DFT results

Within DFT-r2SCAN, Sr₄RhGe (space group C2/c) is found to have a formation enthalpy of -0.4 eV per atom.

Within DFT-r2SCAN, Sr₅Si₂P (space group I4/mcm) is found to have a formation enthalpy of -0.7 eV per atom.

La₆SnO₁₂ (space group P1̄) was studied in DFT-r2SCAN, where its formation enthalpy equals -3.2 eV per atom.

LaNb₄S₈ (space group C2/m) was studied in DFT-r2SCAN, where its formation enthalpy equals -1.5 eV per atom.

Within DFT-r2SCAN, PrAsSe (space group P4/nmm) is found to have a formation enthalpy of -1.6 eV per atom.

AcCoPuO₆ (space group C2) was studied in r2SCAN+U, where its formation enthalpy equals -2.6 eV per atom.

half-Heusler HoNiSb was studied in revTPSS, where its formation enthalpy equals -0.9 eV per atom.

Fe₃(AsO₄)₂(O₂)₄ (space group P1̄) was studied in r2SCAN+U, where its formation enthalpy equals -0.9 eV per atom.

Within DFT-r2SCAN, BaSrInGa (space group F4̄3m) is found to have a formation enthalpy of -0.4 eV per atom.

Sm5Ir3 (space group P4/ncc) was studied in DFT-r2SCAN, where its formation enthalpy equals -0.8 eV per atom.

Within DFT-r2SCAN, La₃AuC (space group C2/m) is found to have a formation enthalpy of -0.5 eV per atom.

Within DFT-r2SCAN, Ba₂BiF₈ (space group Imm2) is found to have a formation enthalpy of -3.3 eV per atom.

Within r2SCAN+rVV10, Ca₆NiAs₂ (space group P6̄2m) is found to have a formation enthalpy of -0.7 eV per atom.

Within DFT-r2SCAN, Sm₆Co₂In (space group Immm) is found to have a formation enthalpy of -0.2 eV per atom.

Within DFT-r2SCAN, Sm₃Ru₂Ge₂ (space group Pbcm) is found to have a formation enthalpy of -0.7 eV per atom.

Within DFT-r2SCAN, LaCu₂PuO₂Se₂ (space group P4mm) is found to have a formation enthalpy of -2.1 eV per atom.

Within r2SCAN+rVV10, Pu2N2F7 (space group Cmmm) is found to have a formation enthalpy of -3.2 eV per atom.

Within DFT-r2SCAN, Ni3Pd5 (space group Cmmm) is found to have a formation enthalpy of 0.0 eV per atom.

SnP₂S₆ (space group R3) was studied in MS2, where its formation enthalpy equals -0.3 eV per atom.

Within DFT-r2SCAN, CeGeOS₂ (space group P2₁/m) is found to have a formation enthalpy of -1.9 eV per atom.

Within r2SCAN0, A15 V₃Ir is found to have a formation enthalpy of -0.7 eV per atom.

La₆PtCl₁₁ (space group C2/m) was studied in r2SCAN+rVV10, where its formation enthalpy equals -2.5 eV per atom.

Within revTPSS, SrCd₂Sb₂ (space group P3̄m1) is found to have a formation enthalpy of -0.5 eV per atom.

VFePd₁₄ (space group P4/mmm) was studied in DFT-r2SCAN, where its formation enthalpy equals -0.1 eV per atom.